{"compound": "RhCo2Cu2Al", "space_group": "Imm2, orthorhombic", "method": "HSEsol", "density of states within about 0.2 eV of the Fermi level [states/eV per atom]": 0.260, "spin polarisation near the Fermi level [%]": -12.11, "largest spin moment on one atom [μB]": 2.168}
{"compound": "PdNiCuSn", "space_group": "Pmmm, orthorhombic", "system": "sheared by +3.6% between the [001] and [010] axes", "method": "DFT (PBEsol)", "density of states within about 0.2 eV of the Fermi level [states/eV per atom]": 0.436, "mean Fermi velocity [10⁵ m/s]": 5.820, "energy relative to the unstrained cell [meV/atom]": 3.250, "shear stress [GPa]": 2.225}